{"formula": "a-InGaZnO4 dosed with 6.0 HCl per nm², starting from the bare surface", "case": "recoil ejection of ZnCl from the surface, outward-normal kick to the whole ZnCl group, 1 Zn-O and 2 Zn-Cl bonds to the surface, Zn 1.76 Å below the highest atom, 1.16 nm² cell, 0 K", "xc": "DFT-r2SCAN", "remark": "a learned potential made the glass", "Zn–O bond length to the surface before the recoil [angstrom]": 1.97, "mean length of its Zn-Cl bonds to the surface before the kick [angstrom]": 2.33, "Zn-Cl bond length within the group before the kick [angstrom]": 2.24, "Q_Bader(group) before recoil [e]": 0.55, "Bader partial charge on the recoil zinc atom before it is kicked [e]": 1.19, "pre-recoil average Bader net charge of the chlorine atoms bonded to it [e]": -0.61}